Calculated properties

- RbSrCdBr5 (space group C2/c): r2SCAN+rVV10 computed smallest direct gap 3.90 eV
- Pd$_4$AuBi (space group C2/m, no. 12): r²SCAN absorptive part of the interband relative permittivity at 3 eV 11, absorptive part of the interband relative permittivity at 5 eV 6.6
- Zr$_6$MnBi$_2$ (space group P$\bar{6}$2m, no. 189): r²SCAN mean atomic volume 22.7 Å^3/atom
- RuIr$_4$Ga$_5$ (space group P4/mmm, no. 123): r²SCAN N(E$_F$) 0.19 per eV per atom
- K$_2$NaHgF$_6$ (space group P2$_1$/c, no. 14): r²SCAN hole effective mass along [010] 9.3 m_e, m$_h$* (∥ a) 11 m_e
- Fr$_2$KCrF$_6$ (space group Fm$\bar{3}$m, no. 225): r2SCAN+U separation of the two highest valence bands in the VBM spin channel 0.00 eV, absolute energy difference between the majority- and minority-spin VBMs 2.21 eV
- Zn$_3$Mn$_2$Si$_4$O$_{14}$ (space group C2/c, no. 15): r2SCAN+U c-axis hole mass m$_h$,c 1.9 m_e
- Ti$_5$MnFe$_4$ (space group P4/mmm, no. 123): r²SCAN mean Bader charge on titanium atoms 1.27 e, mean Bader charge on manganese atoms -1.15 e, mean Bader charge on iron atoms -1.30 e
- AgV(SO$_4$)$_2$ (space group R$\bar{3}$, no. 148): r2SCAN+U m$_h$* (ab plane) 4.2 m_e, c-axis hole mass m$_h$,c 21 m_e
- La$_3$Mg (space group C2/m, no. 12): r²SCAN width of the photon-energy range with hyperbolic dispersion 0.00 eV, mean interband ε″ (800–2500 nm) 56
- K$_2$Mn(PO$_4$)$_2$ (space group P$\bar{3}$, no. 147): r2SCAN+U shifted to the HSE06 gap energy at which direct absorption first reaches 1 per micrometre 3.65 eV, computed onset energy in excess of the band gap E$_g$ 0.05 eV, energy at which direct absorption first reaches 10 per micrometre 3.67 eV, α at 589 nm (direct transitions only) 0.00 per μm, ideal solar cell efficiency for a 0.5 μm thick absorber with direct absorption only 0.7 %
- Cu3Au-type PaIr$_3$: r²SCAN number of electrons in occupied 6d states per Pa atom 3.4, E$_F$-referenced center of mass of the occupied Pa 6d partial DOS -4.11 eV, number of electrons in occupied 5f states per Pa atom 1.7, E$_F$-referenced center of mass of the occupied Pa 5f partial DOS -2.49 eV, number of electrons in occupied 5d states per Ir atom 7.7, E$_F$-referenced center of mass of the occupied Ir 5d partial DOS -3.26 eV